First-principles data

Task: estimate the r2SCAN + Boltzmann transport with a constant mean free path result for Td-NbIrTe4 [Pmn21] (r2SCAN structure, axes a < b < c) (remark: this method missed its lab check; without dispersion, so weakly bound layers or chains may lie too far apart; its Fermi surface is small, so slight doping could change this greatly; the bands' parts of the mean Hall coefficient nearly cancel, so unequal scattering could change even its sign; so anisotropic that a polycrystal's value can lie far from the mean).
Answer: Hall carrier concentration n_H at 295 K (from the magnitude of the mean R_H) 0.222 ×10²² cm⁻³ and μ_H/λ at 295 K (mean free path λ in nm) 1.67 cm2/V·s

Task: estimate the DFT (PBEsol) result for atomic C_ads on the (0001) face of Ru [P6₃/mmc] (unreconstructed, with the A step (close-packed, with a square microfacet), on the vicinal (01-19) surface with terraces 10.5 Å wide on average, between A and B steps in turn, one C per 8.1 Å of step, with C at the step, in an fcc hollow, bonded to 2 Ru of the terrace and 1 Ru of the step's foot) (remark: not checked against measurements; on a coarse k-mesh; may be a saddle).
Answer: relative energy ΔE with respect to the preferred site at the step 1.00 eV

Q: What does rev-vdW-DF2//r2SCAN+rVV10 give for the etch step *OH + *OH → *O + H2O(g) (H2O forming from OH and a neighbouring OH; once the site has reacted with 2 HCl) on pristine (101) facet of anatase TiO₂ (1.16 nm² cell) (remark: not checked against measurements; the initial surface may have a lower form)?
A: The energy barrier is 0.72 eV.

Q: What does scalar-relativistic r2SCAN give for an isolated pair of neutral P and Mn atoms (lowest electronic state found, spin-unrestricted)?
A: The ⟨S²⟩ at 1.1 Å is 2.01, the ⟨S²⟩ at 1.2 Å is 2.01, the ⟨S²⟩ at 1.3 Å is 6.03, the ⟨S²⟩ at 1.4 Å is 2.08, the ⟨S²⟩ at 1.5 Å is 6.08 and the ⟨S²⟩ at 1.6 Å is 6.14.

Q: What does r2SCAN-D4//ωB97X-D3(BJ) give for the gas-phase ion-pair formation e⁻ + GeMe3(tBu) → GeMe2(tBu)⁺ + CH3⁻ + e⁻ (remark: not checked against measurements)?
A: The thermochemical threshold at 0 K is 9.47 eV.

Q: What does DD-r2SCAN give for As on Si's site next to interstitial H in alpha-quartz SiO2 [P3221] (net spin 1 μB at charge +1 and 0 μB at charge 0, in a metastable form at charge +1) (remark: it has rearranged away from the named sites; one charge is never the lowest (negative U); one vibration describes it poorly; such values missed their lab check)?
A: The Huang–Rhys factor for lattice relaxation after the charge-state change 0 → +1, evaluated in charge state +1 is 10, the ħω_eff, charge state q = +1, along the +1/0 configuration coordinate is 166 meV, the Huang–Rhys factor for lattice relaxation after the charge-state change +1 → 0, evaluated in charge state 0 is 12, the ħω_eff, charge state q = 0, along the +1/0 configuration coordinate is 164 meV, the full width at half maximum of the emission band at 0 K for electron capture at charge +1 is 0.51 eV and the PL FWHM (0 K, hole capture, initial charge 0) is 0.50 eV.

Task: estimate the DFT (r2SCAN) result for a contact between two (001) faces of ZrSi₂ in the C49 structure with 7.3 fluorine atoms per square nanometer in between (listed from the bottom up, close-packed rows parallel) (remark: this method missed its lab check; an idealized interface; the parted faces rebuild; a lower structure may exist).
Answer: W_sep,min 1.10 J/m^2

Task: estimate the a collision-limit estimate on CCSD(T)//PBE0-D3(BJ) result for the gas-phase reaction GeMe3(NH2) → GeMe3 + NH2 (remark: not checked against measurements).
Answer: log10 of the upper-bound first-order rate constant (s⁻¹) in the high-pressure limit at 200 °C -23.1, log10 of the upper-bound first-order rate constant (s⁻¹) in the high-pressure limit at 300 °C -16.0 and log10 of the upper-bound first-order rate constant (s⁻¹) in the high-pressure limit at 400 °C -11.0

Task: estimate the ωB97M-V//ωB97X-D3(BJ) result for the gas-phase dissociation Sc(SiH3)3⁻ → Sc(SiH3)2 + SiH3⁻ (remark: not checked against measurements).
Answer: reaction energy for dissociation at 0 K 2.96 eV

Q: What does hybrid DFT (HSE06) give for O on N's site in BN [F-43m] (charge 0, spin 1/2, about Td symmetry, nucleus: N with 4 B at 1.56 to 1.57 Å, 4.6 Å from the atom with the most spin, mean of 8 alike) (remark: this charge is never the stable one; may not be the lowest state of this charge; not fully relaxed; the cell is far too small for this state)?
A: The ¹⁴N isotropic hyperfine coupling constant is 8.75 MHz, the axial part b of the ¹⁴N hyperfine interaction (A∥ = a_iso + 2b) is 0.01 MHz, the C_Q(¹⁴N) is 0.02 MHz, the spin density integrated over the atom's Voronoi cell is 0.003 electrons and the s-projected spin magnetization within the atom's PAW sphere is 0.003 electrons.

Task: estimate the B3LYP-D4/C-PCM result for the first TS on the Si–O cleavage pathway for water attack on the SiO₂ model cluster Si(OH)F₂-OSiH₃ in aqueous solution (3 further explicit waters, in pure water, associative path; at this point: Si-O forms).
Answer: d(Si–O) for the bond to the leaving group 1.621 Å, magnitude of the unstable-mode frequency 153 cm⁻¹, d(Si–O) of the forming bond 2.257 Å and angle between the forming bond and the leaving-group bond 83 degrees

Task: estimate the optB88-vdW//rev-vdW-DF2 result for the dissociation of adsorbed Al(CH₃)F into adsorbed AlF and CH₃ on the Al-terminated Al₃Ti(110) surface (remark: the same calculation in rev-vdW-DF2 missed its lab check; the top lies below the separated reactants or products).
Answer: E_TS − E_IS, with the adsorbed reactant as initial state 0.54 eV